DFT results

HSE06 run on monoclinic Ga₂O₃, F–C defect pair (F_O–C_O), charge 0, spin 1/2, on the O site with 3 Ga at a mean 1.91 Å and the O site with 3 Ga at a mean 1.87 Å, about C1 symmetry, nucleus: Ga with 3 O at 1.87 to 1.91 Å and 1 C at 1.89 Å, 1.89 Å from the atom with the most spin (remark: this charge is never the stable one) finished: quadrupole coupling eQVzz/h of ⁶⁹Ga = -42.3 MHz, field-gradient asymmetry η = 0.35, net spin on the atom (in its Voronoi cell) = 0.013 electrons, net s spin on the atom (in its PAW sphere) = -0.009 electrons, net p spin on the atom (in its PAW sphere) = -0.002 electrons, net d spin on the atom (in its PAW sphere) = 0.014 electrons
harmonic transition-state theory on r2SCAN+rVV10//rev-vdW-DF2 run on surface dissociation step HN(CH₃)₂* + * → N(CH₃)₂* + H* on Al/Rh-terminated RhAl(110) (remark: the same calculation in rev-vdW-DF2 missed its lab check on barriers) finished: log10 of the forward rate constant in s⁻¹ (200 °C) = 4.0, log10 of the forward rate constant in s⁻¹ (300 °C) = 5.6, log10 of the forward rate constant in s⁻¹ (400 °C) = 6.7, log10 of the backward rate constant in s⁻¹ (300 °C, per site at unit coverages) = 4.4, log10 of the reaction probability per collision from the gas (300 °C) = -1.4
CCSD(T)//PBE0-D3(BJ) run on the gas-phase reaction SiH2(NHtBu)2 → Si(NHtBu)2 + H2 (remark: the same calculation in ωB97M-V missed its lab check) finished: activation enthalpy at 298 K (one step) = 293.9 kJ/mol
r2SCAN+rVV10//rev-vdW-DF2 run on breakup of an adsorbed P2 molecule into 2 surface-bound phosphorus atoms on the Si-terminated (011) face of PtSi (unit cell edges b < a < c) (remark: the same calculation in rev-vdW-DF2 missed its lab check) finished: activation barrier from the adsorbed reactant = 0.88 eV
transition-state theory on rev-vdW-DF2//r2SCAN+rVV10 run on bare Cu(111), reaction HfCp(NMe2)3 → C11H22HfN3* + H* (by C-H scission; HfCp(NMe2)3 = (cyclopentadienyl)tris(dimethylamido)hafnium) at a full inhibitor layer of aniline (bound by aniline → C6H6N* + ½ H2; 5.4 per nm²), 1.48 nm² cell, gas at 10 Pa (remark: not checked against measurements; a surface atom is drawn up, over an unknown barrier; from a constrained structure, not a true saddle; the final products' energy is unknown; with estimated vibrations) finished: log10 of the net rate per site in s⁻¹, ignoring competing reactions (150 °C) = -32.2, log10 of the net rate per site in s⁻¹, ignoring competing reactions (250 °C) = -26.6, log10 of the net rate per site in s⁻¹, ignoring competing reactions (350 °C) = -22.7
LAK on r2SCAN geometries run on amorphous mixed oxide of indium, gallium and zinc in the atomic proportions 3:1:2, O atom (bonded to 3 In and 1 Zn; 2.90 Å from the defect) at interstitial H (charge -1; as a hydroxyl; nearest metals Zn at 2.3 Å, Ga at 2.4 Å, Zn at 2.7 Å, In at 2.8 Å and Ga at 2.8 Å) (remark: such values missed their lab check; a learned potential made the glass; it may ionize in a larger cell; metals trap two of the electrons, and in HSE06 such forms are almost never as stable as charge +1; includes a lasting rearrangement of the glass) finished: quadrupole coupling C_Q of ¹⁷O = 1.55 MHz
PBEsol run on Ru (P6₃/mmc), W substituting for Ru at an ⟨a⟩-type edge dislocation on the prismatic plane, 1/3⟨11-20⟩(11̄00) slip system, line direction ξ = [0001], 1 defect per 8.5 Å of line length finished: distance from W to its nearest atom (in the bulk) = 2.64 Å, Löwdin charge of W (in the bulk) = 0.20 e
HSE06 run on tetragonal PbTiO₃, interstitial Co (remark: a lower state may be missing; a further charge may be stable; this method missed its lab check) finished: highest stable charge = 3 e, lowest stable charge = 0.00 e
r2SCAN run on amorphous In-Ga-Zn oxide (In:Ga:Zn = 1:2:1), Zn atom (neighbours O at 1.87, 1.91 and 2.01 Å; nearest metal Ga at 3.11 Å; 2.41 Å from the defect) at an O vacancy (charge +1; the missing O was bonded to 1 In, 2 Ga and 1 Zn; nearest metals Ga at 1.8 Å, In at 2.4 Å, Ga at 2.4 Å, Zn at 2.4 Å and Ga at 3.5 Å) (remark: not checked against measurements; a learned potential made the glass; the isotropic part lacks core polarization; this form is never the stable one in HSE06) finished: isotropic ⁶⁷Zn hyperfine coupling = 11.7 MHz, principal ⁶⁷Zn hyperfine value (smallest in size) = 9.2 MHz, principal ⁶⁷Zn hyperfine value (middle in size) = 10.3 MHz, principal ⁶⁷Zn hyperfine value (largest in size) = 15.4 MHz
r2SCAN run on InGaZnO₄ in a low-density amorphous state at 4.75 g/cm³, O atom (bonded to 2 Ga and 1 Zn; 3.11 Å from the defect) at an O vacancy holding two H (charge +2; as one H on metal and a hydroxyl; the missing O was bonded to 2 In and 1 Zn; nearest metals In at 2.0 Å, Zn at 2.5 Å, Zn at 2.8 Å, Zn at 3.7 Å and Ga at 4.0 Å) (remark: such values missed their lab check; a learned potential made the glass; includes a lasting rearrangement of the glass) finished: quadrupole coupling C_Q of ¹⁷O = -4.45 MHz, field-gradient asymmetry η = 0.87
r2SCAN run on wurtzite GaN (P63mc), S on N's site next to interstitial N, charge 0, Cs symmetry, local vibrational mode: the 2nd highest of 4 finished: share of the mode's kinetic energy (on the defect's N) = 0.78, share of the mode's kinetic energy (on a Ga 1.87 Å from the defect's N, the higher in share of 2 such) = 0.03, share of the mode's kinetic energy (on a Ga 1.87 Å from the defect's N, the lower in share of 2 such) = 0.03, angle of the motion from the c axis (for the defect's N) = 90 degrees
r2SCAN+rVV10 run on silicon (100)-(2×1) surface passivated with one NH₂ and one H per dimer, NH₂ groups in a line on one side of the dimer row, reaction N-H* + Hf(NEtMe)4 → N-Hf(NEtMe)3* + HNEtMe (first ligand exchange), 1.18 nm² slab cell finished: zero-point correction to the adsorption energy before reaction = 0.03 eV, zero-point correction to the reaction energy (from the separated reactants to the separated products) = 0.02 eV
HSE06 run on CuAu-I ordered InGaAs2 (P-4m2), interstitial Ge, an ordered alloy, in the lowest form on its migration path (remark: a rival form or path lies close; not checked against measurements) finished: lowest principal value of the elastic dipole (positive if it expands the crystal) (charge +2, Fermi level at the valence band top) = 8.9 eV, middle principal value of the elastic dipole (positive if it expands the crystal) (charge +2, Fermi level at the valence band top) = 13.3 eV, highest principal value of the elastic dipole (positive if it expands the crystal) (charge +2, Fermi level at the valence band top) = 13.3 eV
optB88-vdW//rev-vdW-DF2 run on the reaction Al(CH3)2F* → Al(CH3)2* + F* on Rh(111) (remark: this method puts whole depositions too far uphill) finished: reaction energy (each species adsorbed separately) = 1.35 eV
detailed balance with unit sticking on optB88-vdW//rev-vdW-DF2 run on PF₃(ads) on Ir(111) (remark: the same calculation in rev-vdW-DF2 missed its lab check on binding energies) finished: log10 of the desorption rate constant in s⁻¹ (200 °C) = -3.0, log10 of the desorption rate constant in s⁻¹ (300 °C) = 0.4, log10 of the desorption rate constant in s⁻¹ (400 °C) = 2.8
r2SCAN run on m-HfO₂, Ir replacing Hf, spin magnetic moments of 0 and 1 μB in charge states -5 and -6, respectively, metastable in charge state -5 (remark: the same atoms are lower as another defect; an unsure charge correction; one charge would lose its carrier to a band; from an extrapolated curve; such barriers missed their lab check, and real ones can be far lower) finished: Marcus capture barrier (electron capture at charge -5) = 0.44 eV
r2SCAN run on amorphous mixed oxide of indium, gallium and zinc in the atomic proportions 2:2:1, Ga atom (bonded to 4 O; 2.67 Å from the defect) at interstitial H (charge -1; as H on metal; nearest metals Zn at 1.6 Å, In at 2.1 Å, Ga at 2.7 Å, In at 2.8 Å and In at 3.3 Å) (remark: not checked against measurements; a learned potential made the glass; usually not the lowest form at this charge; includes a lasting rearrangement of the glass; without the cell's charged background, about 0.2 eV higher per unit of positive charge; with the core hole its sign may differ) finished: initial-state Ga 1s binding-energy shift (relative to its element's mean in the defect-free film) = 0.07 eV, initial-state Ga 1s binding-energy shift (relative to the same atom without the defect) = -0.34 eV
r2SCAN + Boltzmann transport with a constant relaxation time run on SnP (I4mm), crystal structure from r2SCAN (remark: this method missed its lab check on Hall coefficients for a constant mean free path; so anisotropic that a polycrystal's value can lie far from the mean) finished: ordinary weak-field Hall coefficient at 295 K (negative if electron-like) (field along a) = -3.31 ×10⁻¹⁰ m³/C, ordinary weak-field Hall coefficient at 295 K (negative if electron-like) (field along c) = -2.23 ×10⁻¹⁰ m³/C, ordinary weak-field Hall coefficient at 295 K (negative if electron-like) (averaged over directions) = -2.95 ×10⁻¹⁰ m³/C
ωB97M-V//ωB97X-D3(BJ) run on WCl₃(OH)⁻(g) → WCl₃(g) + OH⁻(g) (remark: not checked against measurements) finished: dissociation energy at 0 K = 4.58 eV
optB86b-vdW on r2SCAN geometries run on TaSi₂ (P6₂22), W impurity, chemical potentials bounded by the elemental phases or spontaneous vacancy formation, competing compounds not considered (remark: the same calculation in r2SCAN missed its lab check; this route is in doubt) finished: equilibrium activation energy of diffusion by Ta vacancies, from its most stable site (Ta-rich) = 8.52 eV, equilibrium activation energy of diffusion by Ta vacancies, from its most stable site (Si-rich) = 7.15 eV
RPBE//rev-vdW-DF2 run on VAl₃(001) surface (I4/mmm), outer planes as cut: AlV/Al2/AlV/Al2 at depths of 0.0/2.1/4.1/6.2 Å, axes: 3.8 × 3.8 × 8.3 Å (remark: not checked against measurements) finished: surface energy (at mid-range chemical potentials) = 2.06 J/m²
optB88-vdW//r2SCAN+rVV10 run on clean Mo(110), benzaldehyde adsorbed, lateral cell area: 1.12 nm² (remark: not checked against measurements) finished: molecular adsorption energy (negative if bound) = -3.94 eV
ωB97M-V//ωB97X-D3(BJ) run on the gas-phase dissociation GeCl3(StBu)⁺ → GeCl2(StBu) + Cl⁺ (remark: not checked against measurements) finished: dissociation energy at 0 K = 7.66 eV
r2SCAN with semicore states run on amorphous indium-zinc oxide (1:1 In:Zn), O atom (bonded to 1 In and 3 Zn at 1.98 to 2.11 Å), pristine structure from quench run 3 (remark: such values missed their lab check; a learned potential made the glass; the sign means little, as η is near 1) finished: quadrupole coupling C_Q of ¹⁷O = -2.37 MHz